First-principles data

| Crystal | Space group | System | Method | Remark | Highest stable charge [e] | Lowest stable charge [e] |
|---|---|---|---|---|---|---|
| cristobalite-like GeSe2 | I-42d | Sn on Se's site | r2SCAN+rVV10 with HSE06 band edges | a further charge may be stable | 2 | -2 |
| 3C-SiC | F-43m | I on C's site | r2SCAN with HSE06 band edges | a further charge may be stable | 3 | 0.00 |